First-principles data

LDA predicts that KNa2P (#59) (biaxial ε∥ = +1.5%, (001) plane) has a calculated energy band gap of 0.38 eV.
HSE06+D3(BJ) gives vanadium(IV) sulfide (#166) (biaxial ε∥ = +1.6%, (0001) plane) a calculated energy band gap of 0.00 eV.
HISS predicts that MgSc3Co2 (#123) has a calculated energy band gap of 0.00 eV.
r²SCAN gives CrAg3S4 (P-43m) (on the lattice of CrAg3Se4) a calculated energy band gap of 0.00 eV.
rMS-RPBEl gives HfScIn (#129) a calculated energy band gap of 0.00 eV.
r2SCAN+D4 gives Zn2GaPN4 (#82) (biaxial ε∥ = +2%, (001) plane) a calculated energy band gap of 2.81 eV.
r²SCAN predicts that CsSbCl6 (R-3) has a calculated energy band gap of 2.45 eV.
r²SCAN gives SrCaO2 (R-3m) (-1.5% biaxial strain in the (11-20) plane) a calculated energy band gap of 3.80 eV.